Computed values

AlCNSi (P3m1, trigonal) (compare: mixture) was studied in BEEF-vdW against the same mixture relaxed again, where its energy in BEEF-vdW above the mixture of its competing phases equals 41 meV per atom.
CeFeCo (Imma) (compare: mixture) was studied in BEEF-vdW against the same mixture relaxed again, where its energy in BEEF-vdW above the mixture of its competing phases equals -48 meV per atom.
AlTaZn2 (P4/mmm, tetragonal) (compare: mixture) was studied in BEEF-vdW against the same mixture relaxed again, where its energy in BEEF-vdW above the mixture of its competing phases equals 39 meV per atom.